DFT results

Compound & Symmetry & System & Functional & Remark & Result \\
\hline
IrCoNi$_2$Al$_4$ & Fmmm & - & rMS-RPBEl & doubtful: it includes the strain energy of another functional's geometry & formation energy from the elements -0.72 eV/atom \\
C$_6$H$_8$N$_2$O$_2$Se & P2$_1$/c & - & HISS & doubtful: the k-points may have missed a band edge, or a crossing of bands & CBM effective mass 2.07 m_0 \\
Ca$_4$Sb$_2$S & I$\bar{4}$2d & under biaxial strain of +0.5% in the (001) plane & SevenNet-0 (machine-learned potential) & - & cell volume per atom 29.1 A^3/atom \\
TiNbRh$_6$Tl$_4$ & Cmmm & - & PET-MAD-S 1.6 (machine-learned potential) & - & cell volume per atom 17.3 A^3/atom \\